formula  case  functional  remark  result
amorphous indium-zinc oxide (1:1 In:Zn)  O atom (neighbours Zn at 1.93 Å (which has 4 O), In at 2.07 Å (6 O), In at 2.08 Å (6 O), In at 2.29 Å (6 O)), no defects, quench #7, broadening = 1 eV, energy calibrated to expt. ZnO peak  r2SCAN with a full core hole  not checked against measurements; a learned potential made the glass  O K-edge absorption cross section at the 1st of 4 peaks 0.73 Mb; σ$_{abs}$ at O K-edge peak 2 of 4 1.16 Mb; O K-edge XAS peak height (absolute cross section, 3rd of 4 peaks) 0.63 Mb; σ$_{abs}$ at the 4th of 4 O K-edge maxima 0.55 Mb
clean TiN(100) surface  surface Ti atom (bonded to 5 N, and to Cl of the adsorbate; level with the adsorbate-free surface's top heavy atom; one of 4 alike) beside intact adsorbed WCl5, coverage 0.86 × 10¹⁴ cm⁻²  r2SCAN ΔSCF on r2SCAN+rVV10 geometries  its lab check passed, but had no case like this; its calibration, in a metal, may not carry over  E$_B$(Ti 2p3/2) (E$_F$ = 0, calibrated to one experimental line) 454.93 eV
bixbyite Y$_2$O$_3$  complex formed by a Ge substitutional on Y and a F substitutional on O (Ge$_{Y}$–F$_{O}$), charge -1, spin 1/2, on the Y site with 6 O at a mean 2.28 Å, about C1 symmetry, nucleus: Y with 1 F at 2.22 Å and 5 O at 2.23 to 2.34 Å, 3.48 Å from the atom with the most spin  HSE06  the isotropic part lacks core polarization  ⁸⁹Y Fermi contact coupling a$_{iso}$ -10.6 MHz; A$_{dip}$(⁸⁹Y) (A∥ = A$_{iso}$ + 2A_dip) -1.70 MHz
hydrogenated a-Si containing 10 atomic percent hydrogen (represented by H$_{12}$Si$_{108}$)  reaction Si-H + H2S → Si-SH + H2 of one molecule with one Si-H bond, one 1.5 Å Si–H bond chosen for a low-energy product, attacked Si bonded to 1 H and 3 Si, leaving H bonded to 1 Si  PBE0-D3(BJ) on r2SCAN+rVV10 geometries  the same calculation in r2SCAN+rVV10 missed its lab check on reaction energies; a learned potential made the glass; some cells of the glass have a lower form  ΔE$_r$ (free gas + empty glass → reacted glass + free gaseous byproduct, < 0 if favorable) -0.76 eV